Computed values

crystal  space group  system  method  result
NiSiP2  P-4m2  neutral antisite Si on the P sublattice, 32-atom cell  HISS  D(E) averaged from about 0.4 eV below to about 0.4 eV above EF 0.255 states/eV per atom
Sr2Ag3InGa4  P-4m2  neutral vacant Ag site (5-fold site), 30-atom cell  PBEsol  D(E) averaged from about 0.4 eV below to about 0.4 eV above EF 0.480 states/eV per atom
Pt8CoAuZn6  Cmmm  -  OFR2  D(E) averaged from about 0.4 eV below to about 0.4 eV above EF 0.363 states/eV per atom; near-EF spin polarization -15.74 %; maximum site-projected spin moment 2.013 μ_B
IrAl5  I4/mcm  neutral interstitial Kr, 24-atom cell  r2SCAN-L  D(E) averaged from about 0.4 eV below to about 0.4 eV above EF 0.246 states/eV per atom
EuCoO3  Pnma  -  HLE17  D(E) averaged from about 0.4 eV below to about 0.4 eV above EF 0.808 states/eV per atom; near-EF spin polarization 74.83 %; maximum site-projected spin moment 6.218 μ_B
D019 Mg3Y  P63/mmc  neutral interstitial H, 24-atom cell  PBEsol  D(E) averaged from about 0.4 eV below to about 0.4 eV above EF 0.700 states/eV per atom
La2InGe  Amm2  -  r2SCAN+SOC  D(E) averaged from about 0.4 eV below to about 0.4 eV above EF 0.802 states/eV per atom
Hf2TiNbSi8  Pm  Sc substituting for Hf (site 1 of 2), 1 in 4  rev-vdW-DF2  D(E) averaged from about 0.4 eV below to about 0.4 eV above EF 0.327 states/eV per atom
Hf2NbTe6  -  2D slab  v2-sregTM  D(E) averaged from about 0.4 eV below to about 0.4 eV above EF 0.500 states/eV per atom
YSc6Se7S  P-4m2  middle pair  PBEsol  D(E) averaged from about 0.4 eV below to about 0.4 eV above EF 0.480 states/eV per atom
BaSr3Pd  Pm-3m  substitutional Ag on the Pd site, 25% Ag  WC  D(E) averaged from about 0.4 eV below to about 0.4 eV above EF 0.901 states/eV per atom
Y3AlN  Pm-3m  substitutional Ge on the Al site, 1 in 7  PBEsol  D(E) averaged from about 0.4 eV below to about 0.4 eV above EF 0.396 states/eV per atom